r2SCAN+rVV10 run on As3GeKNa4 in Pnma finished: single-crystal elastic constant C11 = 56.3 GPa, single-crystal elastic constant C12 = 13.1 GPa, single-crystal elastic constant C13 = 18.9 GPa, single-crystal elastic constant C22 = 46.3 GPa, single-crystal elastic constant C23 = 15.1 GPa, single-crystal elastic constant C33 = 50.4 GPa